DFT results

We ran HSE12 on TiV$_2$WN$_2$(100) (space group Imm2) (5.9 Å thin film) and found that its WF is 3.85 eV.
When Ca$_8$Y(001) (space group I4/mmm) (5.4 Å thin film) is calculated with r²SCAN, the WF is 2.63 eV.
When the (100) surface of RbCuCl3 (space group I4/mcm) (10.5 Å film) is calculated with BEEF-vdW, the WF is 6.65 eV.
When the (010) surface of MgLa2Co2 (space group C2/m) (11.4 Å film) is calculated with GGA-PBEsol, the WF is 3.45 eV.
When a (110) surface slab of YbIr (thickness ≈ 12 Å) is calculated with r²SCAN, the WF is 3.63 eV.
We ran r2SCAN+SOC on HfIrIn(10$\bar{1}$0) (space group P$\bar{6}$2m) (22.1 Å thin film) and found that its WF is 4.27 eV.
We ran r2SCAN+SOC on NbW$_4$Mo(100) (space group C2/m) (3.9 Å thin film) and found that its WF is 4.34 eV.
When V$_3$Ru(001) (space group Cmcm) (8.4 Å thin film) is calculated with HSE, the WF is 4.71 eV.
We ran HSE on the (001) surface of VW2 (space group I4/mmm) (13.9 Å film) and found that its WF is 4.30 eV.
When ScHfIrPd(110) (space group F$\bar{4}$3m) (11.5 Å thin film) is calculated with HSE, the WF is 3.83 eV.
When the (100) surface of Mn2Fe3Ni2 (space group C2/m) (14.8 Å film) is calculated with GGA-PBEsol (remark: not the ground state; doubtful), the WF is 4.63 eV.
When the (10-10) surface of YCuIn (space group P-62m) (12.9 Å film) is calculated with GGA-PBEsol, the WF is 3.38 eV.
We ran r2SCAN+rVV10 on Co$_2$AgCu(11$\bar{2}$0) (space group R3m) (3.9 Å thin film) and found that its WF is 4.31 eV.
When tin-site gallium ($\mathrm{Ga_{Sn}}$) in a sheet of HfSn$_2$S$_6$ (1 of 8 replaced) is calculated with r²SCAN, the WF is 7.17 eV.
When a (110) surface slab of YZr$_2$Ga (thickness t ≈ 8 Å (ordered-cell indices), Ta substitution at the outermost Zr sites) is calculated with HSE, the WF is 3.39 eV.
When Ti$_2$Co$_3$Si(10$\bar{1}$0) (space group P6$_3$/mmc) (8.3 Å thin film) is calculated with optB88-vdW, the WF is 3.87 eV.